DFT results

compound  space group  case  method  remark  result
sapphire (Al$_2$O$_3$)  -  defect pair of a native oxygen interstitial and a carbon dopant on an aluminum site, charge +2, spin 1/2, about C1 symmetry, nucleus: O with 3 Al at 1.86 to 1.93 Å and 1 O at 2.08 Å, with the most spin  DD-PBE0 on HSE06 geometries  -  ¹⁷O A$_{iso}$ -72.9 MHz; uniaxial hyperfine constant b of the oxygen-17 nucleus (A∥ = a + 2b) -127 MHz; C$_Q$(¹⁷O) -12.6 MHz; Voronoi atomic spin population ρ 0.787 electrons
the gas-phase dissociation Ta(NH2) → Ta + NH2  -  -  PBE0-D3(BJ)//ωB97X-D3(BJ)  not checked against measurements; an atom's spin-orbit lowering may be too small  ΔE$_{diss}$(0 K) 3.98 eV
an isolated pair of neutral Pd and Ta atoms  -  lowest electronic state found, relative to the separate atoms  scalar-relativistic r²SCAN  not checked against measurements  V(r = 0.9 Å) 383.0 eV; V(r = 1 Å) 229.5 eV
pseudomorphic Al on V(100)  -  3 monolayers  r²SCAN+rVV10  the slab's magnetism may be an artefact  workfunction 4.20 eV; shortest distance between the first layer and substrate V atoms 2.60 angstrom; atoms-in-molecules (AIM) charge per atom of the first layer -0.06 e; magnitude of the Hirshfeld spin moment per top-layer atom 0.00 Bohr magnetons
gas-phase reaction CuCl(OH2) → CuCl + H2O  -  -  PBE0-D3(BJ)  -  reactant Cu-O distance to the leaving group 1.928 angstrom; total Mayer-Wiberg bond order to the leaving ligand 0.23; inverse compliance constant of the breaking bond 133 N/m; Q$_{Bader}$(L), L = leaving ligand, reactant geometry 0.08 e; electronic dissociation energy to unrelaxed fragments 120 kJ mol⁻¹
reaction Pt(CH3)2(cod)* → Pt(CH3)2* + cod* on Si-terminated PtSi(011) (axes b < a < c)  -  cod: 1,5-cyclooctadiene  harmonic transition-state theory on rev-vdW-DF2  this method missed its lab check on barriers; it probably has a faster way to split; DFT didn't follow the whole path; the saddle is mainly another motion than the bond's breaking  decadic logarithm of the forward rate coefficient in s⁻¹ at 200 °C 3.6; decadic logarithm of the forward rate coefficient in s⁻¹ at 300 °C 5.5; decadic logarithm of the forward rate coefficient in s⁻¹ at 400 °C 6.8; log₁₀ of the surface reaction probability per collision from the gas phase at 300 °C 0.0
MoOBr4 adsorbed on Mo(321)  -  -  r²SCAN+rVV10//rev-vdW-DF2  the same calculation in rev-vdW-DF2 missed its lab check on binding energies; some starts fell apart, so it may be short-lived  ΔG$_{ads}$ (harmonic approximation, 200 °C, 10 Pa) -5.97 eV; ΔG$_{ads}$ (harmonic approximation, 300 °C, 10 Pa) -5.69 eV; ΔG$_{ads}$ (harmonic approximation, 400 °C, 10 Pa) -5.42 eV
hydroxylated monoclinic HfO$_2$($\bar{1}$11) slab carrying 2.3 bridging and 2.3 terminal OH groups per square nanometer  -  band of the bend of OH bonded to two Hf (the highest in wavenumber of 3 such; one mode per cell) at the reacting site after the step O-H* + MoO2Cl2 → O-MoO2Cl* + HCl, 1.3 nm² cell  rev-vdW-DF2  not checked against measurements; the product may have lower forms  surface-normal component of the infrared intensity per cell 1.0 km/mol
MoO$_2$Br$_2$ + CH$_3$OH → MoO$_2$(CH$_3$O)Br + HBr protolysis transition state in the gas phase  -  singlet path  ωB97X-D3(BJ)  -  d(Mo–Br) of the breaking bond 2.96 angstrom; Mayer bond order of the breaking Mo–Br bond 0.41; d(H–O) of the breaking bond 1.34 angstrom; Mayer bond order of the breaking H–O bond 0.26; length of the developing molybdenum–oxygen bond 1.96 angstrom; Mayer bond index for the forming Mo-O bond 0.65
amorphous SiOCN with 11 at.% H (Si$_{40}$O$_{40}$N$_{18}$C$_{10}$H$_{14}$ model)  -  reaction Si-N + NH3 → Si-NH2 + H-N of one molecule with one Si-N bond, at one 1.75 Å bond picked for a low transition state and for a low product, with the attacked Si bonded to 2 O and 2 N, and the leaving N to 3 Si at angles of 125° and 126° to the bond  transition-state theory on r²SCAN+rVV10  not checked against measurements; the glass is a bond-switching model; no tunnelling or back reaction  log10 of the pre-exponential factor in s⁻¹ at 25 °C, including the zero-point contribution 11.6; log10 of the rate constant in s⁻¹ from the pre-reaction complex at 400 °C 2.6; common logarithm of the rate per bond in s⁻¹ at sorption equilibrium with 1 bar of gas at 400 °C 1.2; log10 of the pre-exponential factor in s⁻¹ at 400 °C, including the zero-point contribution 10.8; log10 of the rate constant in s⁻¹ from the pre-reaction complex at 900 °C 5.8; common logarithm of the rate per bond in s⁻¹ at sorption equilibrium with 1 bar of gas at 900 °C 2.8
lone Cr atom on free-standing graphene with a divacancy edge-decorated by one H per rim atom (4 rim atoms)  -  where it lands  r²SCAN+rVV10  this method missed its lab check  out-of-plane distance from the centre plane of the sheet 2.36 angstrom
substitutional S on one Al site 2.8 Å below the Al-terminated RuAl(100) surface  -  -  rev-vdW-DF2  this method missed its lab check on pure metals  E$_{sub}$ (S from H$_2$S(g) − H$_2$(g), Al to Al(s)) 1.67 eV; seg. energy (ref. like site at depth 5.8 Å, negative favors this site) 0.39 eV
gas-phase reaction Si(vinyl)(OMe)3 → Si(OMe)3 + vinyl  -  -  ωB97M(2)//PBE0-D3(BJ)  not checked against measurements  bond dissociation enthalpy at 298 K 443.3 kJ mol⁻¹
Zn and W co-doped wurtzite GaN (6.25% and 2.08% of cation sites, respectively)  -  stress-free, one quasi-random Ga44Zn3WN48 cell  DFT-PBEsol  not checked against measurements  longitudinal wave velocity along the c axis at constant electric displacement 7.60 km s⁻¹
a-InGaZnO$_4$ at a low density of 5.24 g/cm³  -  O atom (bonded to 1 In and 3 Zn; 2.69 Å from the defect) at an O vacancy holding one H (charge +1; as H on metal; the missing O was bonded to 1 In, 1 Ga and 1 Zn; nearest metals Ga at 1.6 Å, Zn at 2.1 Å, In at 2.5 Å, Zn at 3.0 Å and In at 3.6 Å)  HSE06 on r²SCAN geometries  such values missed their lab check; a learned potential made the glass  electric quadrupole coupling constant C_Q of the O-17 nucleus 2.83 MHz
Y$_2$Si$_2$O$_7$ in the amorphous state  -  reaction Y-O + HF → Y-F + H-O of one molecule with one Y-O bond, at one 2.41 Å bond picked for a low transition state, with the attacked Y bonded to 8 O, and the leaving O to 1 Si and 3 Y at angles of 96°, 101° and 151° to the bond  PBE0-D3(BJ) on r²SCAN+rVV10 geometries  the same calculation in r2SCAN+rVV10 missed its lab check on reaction energies; a learned potential made the glass; other bonds change too; the search is unsure in glasses with a metal; the molecule falls apart with no barrier; the attacked bond doesn't fully break  product-state energy with the free molecule plus empty glass as the zero of energy (negative = more stable) -1.63 eV
rutile GeO2  P42/mnm  Ru migration by the interstitial mechanism, path: the lowest for long-range travel along one line, charge +2  DFT (r2SCAN)  a rival form or path lies close; not checked against measurements  activation volume for migration (positive when the barrier increases with pressure) 4.8 Å3; dE_m/dε for in-plane biaxial strain, (001) plane (ε > 0 in tension) 3 meV/%; min. dE_m/dε over orientations (uniaxial stress ∥ [100], tensile ε > 0) -58 meV/%; (∂E$_m$/∂ε)_max over orientations, uniaxial stress along [100], tension positive 60 meV/%
porous carbon-doped oxide (SiCOH) with a methyl-to-silicon ratio of 2:3 (Si$_{27}$C$_{18}$O$_{45}$H$_{54}$ supercell)  -  reaction Si-CH3 + NH3 → Si-NH2 + CH4 of one molecule with one Si-CH3 bond, at one 1.83 Å bond picked as typical, with the attacked Si bonded to 3 O and 1 C, and the leaving C to 3 H and 1 Si at angles of 110°, 110° and 112° to the bond  r²SCAN on r²SCAN+rVV10 geometries  barely checked against measurements; the glass is a bond-switching model; probably about 0.2 eV too low, to judge by coupled cluster on molecules  energy of the activated complex relative to the free gas and the bare glass 2.18 eV; activation energy E$_a$ from the lowest-energy pre-reaction state at the bond 2.39 eV
atomic Si on the Cu(111) surface  -  2.0 Si atoms/nm², most stable site  BEEF-vdW on rescaled rev-vdW-DF2 geometries  the same calculation in rev-vdW-DF2 missed its lab check on pure metals  adsorption energy (Si taken from solid Si, negative if exothermic) 0.81 eV
amorphous multicomponent oxide with In, Ga and Zn cations in a mole ratio of 2:1:2  -  O atom (bonded to 2 In, 1 Ga and 1 Zn; 2.62 Å from the defect) at interstitial H (charge -1; as H on metal; nearest metals Zn at 1.6 Å, Ga at 1.8 Å, In at 3.0 Å, Zn at 3.5 Å and In at 3.5 Å)  HSE06 on r²SCAN geometries  such values missed their lab check; a learned potential made the glass; usually not the lowest form at this charge; includes a lasting rearrangement of the glass  electric quadrupole coupling constant C_Q of the O-17 nucleus 2.45 MHz
bare W(110) slab  -  MoCl5 adsorbed on a full inhibitor layer of dichlorodimethylsilane (bound by SiMe2Cl2 → SiC2H6* + 2 Cl*; 2.0 per nm²), less one molecule per cell,, 1.48 nm² cell  r²SCAN+rVV10  not checked against measurements; the inhibitors move aside, over an unknown barrier  adsorption energy for molecular (undissociated) adsorption, negative if favourable -6.65 eV
the gas-phase dissociative ionization e⁻ + CH3CHFCH3 → CH3CHF + CH3⁺ + 2 e⁻  -  parent molecule: 2-fluoropropane  ωB97M-V//ωB97X-D3(BJ)  -  0 K thermochemical limit for the reaction 13.63 eV
Sn(NMe2)4 adsorbed on Si0.5Ge0.5(100)-(2×1), with one H on each dimer atom  -  coverage 0.82 per nm², reacted: split into SnC6H18N3 (on Ge) and C2H6N (on Si), 1 Sn-N bond opened  r²SCAN+rVV10  not checked against measurements; one random arrangement of the alloy; other products may be lower  E$_{ads}$ for reactive adsorption from the gas phase (negative if exothermic) -1.42 eV
4H-SiC  P63mc  N on C's site next to P on C's site, 4H polytype, charge 0, on the C site with 4 Si at 1.89 Å and the C site with 4 Si at 1.88 to 1.90 Å  DFT (r2SCAN)  such values missed their lab check  initial-state C 1s BE shift vs. the perfect crystal (avg. of 2 atoms, 2.7 Å from defect center) 0.18 eV; initial-state shift in C 1s core-electron binding energy (ΔCEBE) from its perfect-crystal value, for a single atom 2.8 Å from the defect center -0.15 eV; initial-state C 1s BE shift vs. the perfect crystal (avg. of 2 atoms, 4.0 Å from defect center) 0.03 eV; initial-state C 1s BE shift vs. the perfect crystal (avg. of 2 atoms, 4.1 Å from defect center) -0.21 eV; initial-state shift in C 1s core-electron binding energy (ΔCEBE) from its perfect-crystal value, for a single atom 4.2 Å from the defect center 0.21 eV; initial-state shift in C 1s core-electron binding energy (ΔCEBE) from its perfect-crystal value, for a single atom 4.5 Å from the defect center -0.10 eV
amorphous Ga-Zn-O with Ga:Zn = 2:1  -  Ga atom (neighbours O at 1.81, 1.83 and 1.84 Å; nearest metal Ga at 2.88 Å; 1.81 Å from the defect) at an O vacancy (charge +1; the missing O was bonded to 2 Ga and 1 Zn; nearest metals Ga at 1.4 Å, Ga at 1.8 Å, Zn at 2.6 Å, Ga at 3.5 Å and Zn at 3.6 Å)  DFT (r2SCAN)  a learned potential made the glass; this form is never the stable one in HSE06  integrated s spin density within the atom's PAW sphere 0.048 electrons; atomic p spin population (PAW sphere) 0.075 electrons; d spin density integrated over the atom's PAW sphere 0.015 electrons
single interstitial Na atom in a-TaC  -  relaxed from the largest voids, mean over sites  DFT (r2SCAN)  a learned potential made the glass  Bader charge of Na at the transition state of the easiest hop 0.77 e; V$_B$(Na) at the TS of the lowest-E$_a$ hop 6.8 Å3; on-site magnetic moment of sodium at the saddle point of the lowest-activation-energy hop 0.0 Bohr magnetons; nearest-neighbour distance of Na at the saddle point of the lowest-barrier hop 2.18 angstrom
wurtzite InN  P63mc  Ga on In's site, neutral, 1e20 defects/cm³, averaged over directions  r²SCAN + T-matrix and Boltzmann transport  this method missed its lab check  κ$_{ph}$ at T = 200 K 116 W/mK; κ$_{ph}$ at T = 400 K 56.3 W/mK; κ$_{ph}$ at T = 600 K 37.2 W/mK
the gas-phase reaction cyclo[C(CH3)CH2CH2CH2CH] → cyclo[C(CH3)CHCH2CHCH] + H2  -  -  ωB97M-V//PBE0-D3(BJ)  this method missed its lab check on main-group barriers  transition-state enthalpy relative to reactants at 298 K, one step 248.5 kJ mol⁻¹
gas-phase reaction TaEt5 + HF → TaEt4F + C2H6  -  -  transition-state theory on r²SCAN-D4//PBE0-D3(BJ)  not checked against measurements; the reactants first form a complex; the barrier from the reactants' complex may be much higher  log10 of the effective first-order rate constant in s⁻¹ for 100 Pa of coreactant at 200 °C 4.1; log10 of the effective first-order rate constant in s⁻¹ for 100 Pa of coreactant at 300 °C 3.7; log10 of the effective first-order rate constant in s⁻¹ for 100 Pa of coreactant at 400 °C 3.5
amorphous In-Ga-O with In:Ga = 3:1  -  O atom (bonded to 3 In; 3.05 Å from the defect) at interstitial H (charge -1; as H on metal; nearest metals Ga at 1.7 Å, In at 1.7 Å, Ga at 2.6 Å, In at 2.9 Å and In at 3.4 Å)  DFT (r2SCAN)  not checked against measurements; a learned potential made the glass; usually not the lowest form at this charge; includes a lasting rearrangement of the glass; without the cell's charged background, about 0.2 eV higher per unit of positive charge; with the core hole its sign may differ  O 1s binding energy shift in the initial-state approximation, relative to the O mean in the pristine film -0.25 eV; initial-state contribution to the O 1s binding energy shift, referenced to the same atom with no defect present 0.03 eV
SiHCl$_3$ + Si$_2$Cl$_6$ → SiHCl$_2$SiCl$_3$ + SiCl$_4$ silylation transition state in the gas phase  -  singlet path  ωB97X-D3(BJ)  -  d(Si–Cl) of the breaking bond 2.20 angstrom; Mayer bond order of the breaking Si–Cl bond 0.74; d(Si–Si) of the breaking bond 2.97 angstrom; MBO(Si–Si) for the bond being broken 0.35; Si–Si distance of the bond being formed 2.76 angstrom; Si-Si Mayer bond order (forming bond) 0.48
amorphous In-Zn oxide (In:Zn = 1:1)  -  In atom (neighbours O at 2.06, 2.09, 2.11, 2.11 and 2.29 Å; nearest metal Zn at 3.10 Å; 2.42 Å from the defect) at an O vacancy (charge +1; the missing O was bonded to 3 In; nearest metals In at 2.2 Å, In at 2.2 Å, In at 2.4 Å, Zn at 3.2 Å and Zn at 3.4 Å)  DFT (r2SCAN)  a learned potential made the glass; it may ionize in a larger cell; this form is never the stable one in HSE06  integrated s spin density within the atom's PAW sphere 0.005 electrons; atomic p spin population (PAW sphere) 0.003 electrons; d spin density integrated over the atom's PAW sphere 0.002 electrons